Simulation summary

According to transition-state theory on CCSD(T)//PBE0-D3(BJ), the gas-phase reaction InH2(NH2) → InH + NH3 (remark: not checked against measurements) has a log10 of the high-pressure rate constant in s⁻¹ (200 °C) of -9.4, a log10 of the high-pressure rate constant in s⁻¹ (300 °C) of -5.4 and a log10 of the high-pressure rate constant in s⁻¹ (400 °C) of -2.6. At the r2SCAN+rVV10 level, substrate-free 1L h-BN with one adsorbed In atom (remark: the conduction band edge is a weakly bound state; such values missed their lab check) shows a transition level below conduction band (+1/0) of 3.30 eV. According to LAK on r2SCAN geometries, an O atom (bonded to 1 In, 1 Ga and 1 Zn; to 1 In, 2 Ga and 1 Zn without the defect; 3.63 Å from the defect) at interstitial H (charge +1; as a hydroxyl; nearest metals Zn at 2.5 Å, Ga at 2.5 Å, In at 2.6 Å, Zn at 2.6 Å and In at 2.9 Å) in a-InGaZnO4 (remark: such values missed their lab check; a learned potential made the glass; includes a lasting rearrangement of the glass) has a quadrupole coupling C_Q of ¹⁷O of -2.89 MHz. At the RPBE//rev-vdW-DF2 level, the reaction HCOOH* → HCO* + OH* on Ru(10-15) precovered with 0.6 cymene per nm² (1.69 nm² cell, cymene: p-cymene) (remark: the search may have missed a lower arrangement of the layer; any barrier to entering the layer is left out) shows an energy of the transition state relative to the gas-phase reactant of 0.11 eV.